First-principles data

Formula; System; Functional; Remark; Result
surface-hydroxylated (0001) α-Al2O3 (areal density of bridging OH = 15.3 nm⁻²); Al atom (bonded to 3 C, and to O of the surface) of intact adsorbed Al2Me6, coverage 0.73 per nm²; HSE06 ΔSCF on r2SCAN+rVV10 geometries; "its lab check passed, but had no case like this; partly dissociated, with a bond stretched by over 18%; its calibration, in a metal, may not carry over"; BE(Al 2p3/2) relative to E_vac of the surface prior to adsorption (single-line experimental calibration) 77.11 eV
reaction Al(N(CH3)2)3* → Al(N(CH3)2)2* + N(CH3)2* on Al-terminated θ-CuAl2(001) precovered with 2.2 acac per nm²; 1.83 nm² cell, acac: acetylacetonate; RPBE//rev-vdW-DF2; "the layer has a lower arrangement that the search missed; the surface itself rearranges; the layer rearranges into a higher form than its reference, and a lower one may exist"; "TS energy vs. gas-phase reactant 2.93 eV; transition-state destabilization relative to the clean surface, both energies referenced to the gas (positive = less stable) 3.41 eV"
gaseous Ni(OH)(dmap); name: (1-dimethylamino-2-propoxo)(hydroxo)nickel; G0W0@ωB97X-D3(BJ)//ωB97X-D3(BJ); not checked against measurements; "vertical ionization energy from occupied level 7 (counted from the HOMO, degenerate levels as one) 10.1 eV; vertical ionization energy from occupied level 8 (counted from the HOMO, degenerate levels as one) 10.2 eV; vertical ionization energy from occupied level 9 (counted from the HOMO, degenerate levels as one) 10.3 eV; vertical ionization energy from occupied level 10 (counted from the HOMO, degenerate levels as one) 10.3 eV; vertical ionization energy from occupied level 11 (counted from the HOMO, degenerate levels as one) 10.5 eV; vertical ionization energy from occupied level 12 (counted from the HOMO, degenerate levels as one) 11.2 eV"
HCOO on (CH3)3CN/Mo(321) at a precoverage of 3.0 (CH3)3CN/nm²; 1.67 nm² cell; rev-vdW-DF2; "the layer rearranges into a higher form than its reference, and a lower one may exist; the layer has a lower arrangement that the search missed; the search may have missed a lower arrangement of the layer"; "smallest bond length between O of the adsorbate and Mo of the surface 2.12 Å; largest O-C bond length inside the adsorbate 1.27 Å; C–H bond length in the adsorbate 1.11 Å"
α-cristobalite SiO2(101) with 4.9 single silanols per nm²; loss peak (mostly the symmetric C-H stretch of CH3 bonded to O) in the infrared difference spectrum (after less before, reacting groups only, field normal to the surface, 20 cm-1 line width) of the step O-Hf(OMe)3* + H2S → O-Hf(OMe)2(SH)* + MeOH (earlier: Hf(OMe)4 monomer binds at O-H and loses OMe as MeOH), 1.6 nm² cell; r2SCAN+rVV10; "not checked against measurements; the product may have lower forms"; magnitude of the negative IR difference peak per cell, as the intensity of one line of equal height 53 km/mol
Ga vacancy (V_Ga) near the heterojunction of pseudomorphic Al0.25Ga0.75N with GaN(0001); 6.1 Å into the Al0.25Ga0.75N from interface 2, the N face, (000-1), of GaN against Al0.25Ga0.75N, at a site bonded to 4 N; HISS; "one site in one model; the same calculation in HSE06 missed its lab check"; "U_eff = E(q+1) + E(q−1) − 2E(q) at q = -1 0.51 eV; U_eff = E(q+1) + E(q−1) − 2E(q) at q = -2 0.47 eV"
hydroxylated monoclinic HfO2 (-111) with terminal and bridging OH densities of 2.3 and 2.3 nm⁻²; recoil ejection of O from the surface, kick along the outward normal to the O atom, which has 3 O-Hf bonds to the surface and lies 1.75 Å below the highest atom, 1.31 nm² cell at 0 K; r2SCAN molecular dynamics; not checked against measurements; "minimum recoil energy for ejection 10.5 eV; recoil-threshold to frozen-atom-removal energy ratio 1.08"
reaction CoCp(CO)2* → Co(cyclo[CCHCHCHCH])(CO)2* + H* on Co/Si-terminated CoSi(100) precovered with 15.4 H per nm²; 1.56 nm² cell; harmonic transition-state theory on r2SCAN+rVV10//rev-vdW-DF2; "the same calculation in rev-vdW-DF2 missed its lab check on clean surfaces' barriers; the barrier may be too high, as the path starts above the reactants' lowest state; the slab's lower magnetic state isn't used; may be too fast, as any rise to the separated fragments isn't counted"; "base-10 logarithm of the forward reaction rate constant in s⁻¹ at 200 °C 7.4; base-10 logarithm of the forward reaction rate constant in s⁻¹ at 300 °C 8.3; base-10 logarithm of the forward reaction rate constant in s⁻¹ at 400 °C 8.9; log₁₀ of the reaction probability per gas-surface collision at 300 °C, without blocking by the layer 0.0"